Simulation summary

Q: What does r2SCAN give for La3YPtCu3 [Pmm2]?
A: The density is 7.604 g/cm³, the mean distance to the nearest neighbour is 2.868 Å, the lattice constant a is 3.891 Å, the lattice constant b is 4.559 Å, the lattice constant c is 10.97 Å and the mean distance from Y to its 7 nearest neighbours is 3.039 Å.

Q: What does r2SCAN give for Cs2InCrCl6 [#225] (remark: not the ground state)?
A: The net magnetic moment is 0.30 μB per atom.

Q: What does SCAN+rVV10 give for BaTiF5 [#15]?
A: The largest spin moment on one atom is 0.909 μB.

Q: What does HISS give for the (100) surface of SrMgAg5 [I-4m2] (7.2 Å film)?
A: The theoretical band gap is 0.00 eV.

Task: estimate the r2SCAN result for a neutral Hg-site vacancy (site 4 of 4) in Hg7ZnTe8 [#38] (32-atom supercell).
Answer: mean outward shift of the defect site's first shell of neighbours -0.287 Å and largest shift of a host atom 0.290 Å

Q: What does r2SCAN+D3(BJ)-ATM+SOC give for Na substituting for Ca in BaCaIr2N2 [P-4m2] (1 in 4) (remark: doubtful)?
A: The density of states within about 0.4 eV of the Fermi level is 0.339 states/eV per atom.

Q: What does HSE06 give for Sc3GeS2 [#164]?
A: The density of states within about 0.2 eV of the Fermi level is 0.276 states/eV per atom.

Q: What does PBEsol give for AgHg2GaSeS3 [#8]?
A: The volume is 24.0 Å³ per atom.

Q: What does HSE12s give for Au3Ag7Ga [#143]?
A: The density of states within about 0.4 eV of the Fermi level is 0.242 states/eV per atom.

Q: What does PET-OMAD-S (machine-learned potential) give for a (1 0 0)-oriented PdZrSb2 surface [#129] (8.5 Å thick film)?
A: The surface energy is 1.01 J/m².

Task: estimate the HSEsol result for Mg2CdHgSe4 [#156].
Answer: theoretical band gap 1.29 eV

Task: estimate the r2SCAN+SOC result for a neutral Cd-site vacancy (site 5 of 6) in Cd6SSe4Te [#8] (pure-element reservoirs, 36-atom supercell) (remark: doubtful: it includes the strain energy of another functional's geometry).
Answer: formation energy 3.49 eV